Calculated properties

Task: estimate the r2SCAN+rVV10 result for a KTaO$_3$(100) (Pm$\bar{3}$m)/GaAs(100) (F$\bar{4}$3m) junction, lattice match 2.
Answer: ideal work of separation 0.775 J m⁻², shortest distance across the interface 1.92 Å and interfacial dipole shift -2.96 eV

Task: estimate the r2SCAN+rVV10 result for I4/mcm Mo5Ge3(110) on P3121 AlAsO4(01-12) (remark: this method failed a lab check: work of separation).
Answer: ideal work of separation 1.78 J m⁻²